According to PBEsol, the band of the antisymmetric Si-H stretch of SiH3 bonded to Si (one mode per cell) at the reacting site after the step Si2H6(g) → SiH3* + SiH3* (at neighbouring atoms of two dimers in one row (bare Si and bare Ge)) on Si(001)-(2×1):H surface (termination intact outside the sites involved) (2.4 nm² supercell) (remark: the product may have lower forms) has an average length of the stretching bonds of 1.499 Å. At the PBEsol level, the band of the C-C stretch of CH bonded to two C (mixed with the bend of CH bonded to two C; skeletal bend at Si bonded to C and three O; the 3rd highest in wavenumber of 4 such; one mode per cell) at the reacting site after the step O-H* + SiPh(OMe)3 → O-SiPh(OMe)2* + MeOH on a-SiO2 (4.1 OH/nm²) (1.5 nm² supercell) (remark: one small patch, and a learned potential made the glass; the product may have lower forms) shows an average length of the stretching bonds of 1.402 Å. According to rev-vdW-DF2, the band of the O-H stretch of hydrogen-bonded OH bonded to two Al and Mo (the lower in wavenumber of 2 such; one mode per cell) at the reacting site after the step O-H* + MoOCl4 → O-MoOCl3* + HCl on hydroxyl-terminated α-Al2O3(0001) (15.3 μ-OH/nm²) (1.4 nm² supercell) (remark: the product may have lower forms) has an average length of the stretching bonds of 0.997 Å. According to PBEsol, the band of the antisymmetric C-H stretch of CH3 bonded to Si (6 modes per cell) at the reacting site after the step O-H* + SiMe3(NMe2) → O-SiMe3* + HNMe2 on hydroxyl-covered monoclinic HfO2(001) with 7.6 bridged OH groups per nm² (1.1 nm² supercell) (remark: the product may have lower forms) has an average length of the stretching bonds of 1.104 Å. According to rev-vdW-DF2, the band of the Ge-Cl stretch of Cl bonded to Ge (one mode per cell) at the reacting site after the step HfCl4 → HfCl3* + Cl* on clean p(2×2)-reconstructed Ge(100) surface with asymmetric dimers (1.3 nm² supercell) (remark: the product may have lower forms) has an average length of the stretching bonds of 2.231 Å. At the rev-vdW-DF2 level, the band of the C-O stretch of CO bonded to Mo (the higher in wavenumber of 2 such; one mode per cell) at the reacting site after the step Mo(CO)6 → Mo(CO)5* + CO on β-Si3N4(0001) surface terminated with 6.0 NH2 and 6.0 NH per nm² (1.5 nm² supercell) (remark: the product may have lower forms) shows an average length of the stretching bonds of 1.161 Å. At the r²SCAN+rVV10 level, the band of the antisymmetric N-H stretch of weakly hydrogen-bonded NH2 bonded to Al (3 modes per cell) at the reacting site before the step N-H* + Hf(NEtMe)4 → N-Hf(NEtMe)3* + HNEtMe on (10-10) face of AlN whose topmost Al atoms each carry one NH2 and whose topmost N atoms each carry one H (0.9 nm² supercell) shows an average length of the stretching bonds of 1.013 Å and an interatomic force constant along the bond axis, from the Cartesian Hessian of 41.3 eV/Å². At the rev-vdW-DF2 level, the band of the C-H stretch of CH3 bonded to three Ru (one mode per cell) at the reacting site before the step Me* + H* → CH4 (earlier: CH4 dissociates at a bond to H) on clean Ru(0001) surface (1.0 nm² supercell) shows an average length of the stretching bonds of 1.115 Å.